DFT results

Calculations on Si (110) covered by Be$_{4}$B with DFT (r2SCAN) yield an interfacial energy of 1.21 J m⁻².
Calculations on W(110) on KBr(110) (rock salt structure) with r2SCAN+rVV10 with HSE06 band edges yield an electron barrier height of 1.66 eV.
Calculations on cubic C (111)/WN (0001) with r2SCAN+rVV10 (remark: this method missed its lab check) yield an out-of-plane static dielectric constant of the film of 5.92.
With DFT (r2SCAN), we obtain for GaN (10$\bar{1}$0) covered by ScIn$_{3}$ an interfacial energy of 0.85 J m⁻².
With r2SCAN+rVV10, we obtain for CuPd(110) on VC(110) (rock salt structure) a vertical distance across the interface of 1.83 angstrom.
Calculations on a vertical WSeS/ZrSSe heterostructure of monolayers with r2SCAN+rVV10 with HSE06 band edges (remark: this method failed a lab check: barrier for holes) yield a valence band offset (ZrSSe relative to WSeS) of -0.397 eV.
With r2SCAN+rVV10, we obtain for I41/amd MoB(001) on Pm-3m PrCd(100) an interface separation energy of 2.97 J m⁻², a minimum distance across the interface d$_{min}$ of 2.57 angstrom and a contact potential difference of 1.80 eV.
With r2SCAN+rVV10 with HSE06 band edges, we obtain for Fm-3m CaO(100) on I-42m Cu2ZnGeS4(001) a valence band offset (CaO relative to Cu$_{2}$ZnGeS$_{4}$) of -1.31 eV and a conduction band offset (CaO relative to Cu$_{2}$ZnGeS$_{4}$) of 2.34 eV.
With DFT (r2SCAN), we obtain for amorphous Si0.9Ga0.1O1.67N0.19 on monolayer MoTe2 (remark: a learned potential made the glass; this method failed its lab check) a gate dielectric density of 2.428 g/cm^3 and an electronic contribution to the insulator's dielectric constant of 2.313.
Calculations on I-42d CaGeN2(001) on Fm-3m BaO(100) with r2SCAN+rVV10 with HSE06 band edges yield a valence band offset (CaGeN$_{2}$ relative to BaO) of 0.87 eV and a conduction band offset (CaGeN$_{2}$ relative to BaO) of 1.65 eV.
Calculations on the InGaSb$_{2}$ (112) [zincblende (110)]/AgGaTe$_{2}$ (110) heterojunction, lattice match 2 with r2SCAN+rVV10 with HSE06 band edges (remark: not checked against measurements) yield a valence band offset (InGaSb$_{2}$ relative to AgGaTe$_{2}$) of 0.58 eV and a conduction band offset (InGaSb$_{2}$ relative to AgGaTe$_{2}$) of -0.36 eV.
With r2SCAN+rVV10 with HSE06 band edges, we obtain for TaC (100) on Cs$_{2}$TeBr$_{6}$ (100) (remark: this method failed a lab check: a barrier's change between two metals on one substrate) an electron barrier height of 0.84 eV and a hole barrier height of 1.59 eV.
With HSE06 + spin-orbit coupling, we obtain for In0.125Ga0.875N/Al0.125Ga0.875N on GaN(10−10) a conduction band offset (Al$_{0.125}$Ga$_{0.875}$N relative to In$_{0.125}$Ga$_{0.875}$N) of 0.421 eV, a theoretical energy gap of In$_{0.125}$Ga$_{0.875}$N of 2.769 eV and a theoretical energy gap of Al$_{0.125}$Ga$_{0.875}$N of 3.418 eV.
With DFT (r2SCAN), we obtain for SiO$_{2}$/Si(111):Sb_Si, interface site, graded model (1.95×10¹⁴ per cm²) (remark: a nearly equal site gives another shift; energies inside the oxide are probably several eV too high; an idealized interface; this method failed its lab check) a relative energy E$_{rel}$ on an interior Si lattice site (main interface site taken as zero) of -0.09 eV, an E(Si site, 6th atomic layer of Si) − E(main interface site) of -0.04 eV, a substitutional impurity energy in the third atomic plane of silicon, referenced to the principal interface site of 0.00 eV, an energy difference ΔE (substitutional site in the 2nd Si atomic plane minus main interfacial site) of 0.10 eV, an energy with respect to the main interfacial site when replacing Si in the first atomic layer of silicon of 1.09 eV and an energy at the Si site in bulk SiO$_{2}$ relative to the main interface site of 5.04 eV.
Calculations on Ga$_{2}$AsP (110) covered by Y$_{3}$Si$_{5}$ with r2SCAN with HSE06 band edges (remark: this method failed a lab check: a barrier's change between two contacts on one III–V crystal; this method failed a lab check: a barrier's change between two nitrides or other such compounds on Si or Ge) yield an electron barrier height of 0.98 eV and a hole barrier height of 0.83 eV.
With r2SCAN+rVV10, we obtain for Fm-3m La(111) on P63/mmc Zr2N2S(0001) a minimum distance across the interface d$_{min}$ of 2.65 angstrom and a dipole-induced potential shift at the interface of -0.64 eV.
Calculations on SiGe (001) covered by Zr$_{5}$Te$_{4}$ with r2SCAN with HSE06 band edges (remark: this method failed its lab check) yield an electron barrier height of 0.68 eV and a hole barrier height of 0.36 eV.
With DFT (r2SCAN), we obtain for C_Si substitutional defect at the interface between Al(001) and Si(001) (0.42×10¹⁴ per cm²) (remark: the contact is strongly strained; an idealized interface; this method failed its lab check) an interfacial segregation energy (Si bulk reference) of -1.22 eV.
With r2SCAN+rVV10, we obtain for the Pt (111)/V-terminated aluminium diboride-type VB$_{2}$ (0001) interface (remark: this method failed its lab check) a work of interfacial separation per unit area of 5.79 J m⁻², a W$_{ad}$ (capped at 2γ_metal) of 4.20 J m⁻² and an equilibrium contact angle of 0 deg.
Calculations on a film of crystalline Ti$_{3}$Mo on a-HfO$_{2}$, with 7 interfacial O atoms per nm² with DFT (r2SCAN) (remark: a learned potential made the glass) yield a vacuum work function of the separated metal slab of 4.199 eV and an unrelaxed interfacial separation energy per unit area of 2.970 J m⁻².
Calculations on Na (110)/HfO$_{2}$ (011) [Pbca] with r2SCAN+rVV10 yield a minimum distance across the interface d$_{min}$ of 2.23 angstrom and a dipole-induced potential shift at the interface of 0.13 eV.
Calculations on NaMgF$_{3}$ (001)/CdZnTe$_{2}$ (100) [zincblende (110)] with r2SCAN+rVV10 yield an interface separation energy of 0.34 J m⁻², a minimum distance across the interface d$_{min}$ of 1.98 angstrom and a dipole-induced potential shift at the interface of -0.43 eV.
With DFT (r2SCAN), we obtain for β-Ga$_{2}$O$_{3}$ (010) covered by Co an interfacial energy of 2.22 J m⁻².
With DFT (r2SCAN), we obtain for AlN (0001) covered by Zr an interfacial energy of 0.13 J m⁻².
Calculations on the Fe (110)/wurtzite-type ZnO (11$\bar{2}$0) interface with r2SCAN+rVV10 with HSE06 band edges yield an electron barrier height of -0.04 eV.
With r2SCAN+rVV10, we obtain for the Sb (0001)/ZrO$_{2}$ ($\bar{1}$11) (baddeleyite type) interface a vertical distance across the interface of 2.00 angstrom.
With r2SCAN+rVV10, we obtain for P63/mmc La(0001) on P42/nmc HgI2(001) (remark: this method failed a lab check: work of separation) an interface separation energy of 2.11 J m⁻².
Calculations on I4/m Hf5Te4(110) on P42/mnm TiO2(100) with r2SCAN+rVV10 yield a minimum distance across the interface d$_{min}$ of 2.00 angstrom and a dipole-induced potential shift at the interface of -1.99 eV.
With r2SCAN+rVV10, we obtain for Mg (10$\bar{1}$0)/InS (101) a minimum distance across the interface d$_{min}$ of 2.54 angstrom and a dipole-induced potential shift at the interface of -0.38 eV.
With DFT (r2SCAN), we obtain for a film of crystalline Zr$_{3}$WN$_{4}$ on a-HfO$_{2}$, with 4.5 interfacial O atoms per nm² (remark: a learned potential made the glass; this method failed its lab check) an EWF of 4.332 eV.
Calculations on Si-for-Ga/In substitution at the TiN(001)/In$_{0.5}$Ga$_{0.5}$As(001) heterointerface (1.44×10¹⁴ per cm²) with hybrid DFT (HSE06) (remark: a nearly equal site gives another shift; the Fermi level reaches a band edge; a coarse k-mesh; an idealized interface; the same calculation in r2SCAN failed its lab check on Si and Ge) yield an n-SBH shift relative to the undoped interface of 0.02 eV.
With r2SCAN+rVV10, we obtain for In (110)/SrSi$_{6}$N$_{8}$ (100) (remark: this method failed a lab check: work of separation) an interface separation energy of 1.47 J m⁻².